Crystal & Space group & Theory & Average volume per atom [Å^3/atom] \\
\hline
Ce$_{3}$Rb$_{4}$S$_{8}$ & R$\bar{3}$m & r2SCAN+rVV10 & 33 \\
AlInPt$_{2}$ & P6$_{3}$/mmc & DFT-r2SCAN & 17 \\
TiY$_{3}$K$_{3}$S$_{8}$ & R$\bar{3}$m & r2SCAN+rVV10 & 26 \\
Sc6Sb2AsSe3 & C2/m & DFT-r2SCAN & 22 \\